First-principles data

At the transition-state theory on ωB97M-V//r²SCAN+rVV10 level, the reaction Si-H* + HfCl4 → Si-Cl* + HfHCl3 (ligand's swap with surface hydrogen) on Si(100)-(2×1)-H with singly H-terminated dimer atoms (lateral cell area of 1.18 nm²) (remark: not checked against measurements; the products lie above the transition state) shows a log10 of the rate in s⁻¹ per unoccupied site for gas-phase reactant at 1 Torr crossing the barrier at 100 °C of -9.3, a log10 of the rate in s⁻¹ per unoccupied site for gas-phase reactant at 1 Torr crossing the barrier at 200 °C of -7.2, a log10 of the rate in s⁻¹ per unoccupied site for gas-phase reactant at 1 Torr crossing the barrier at 300 °C of -5.8, a log10 of the rate in s⁻¹ per unoccupied site for gas-phase reactant at 1 Torr crossing the barrier at 400 °C of -4.8, a log k (base 10, s⁻¹) referenced to the adsorbed state, T = 100 °C of -4.3 and a log k (base 10, s⁻¹) referenced to the adsorbed state, T = 200 °C of -0.9.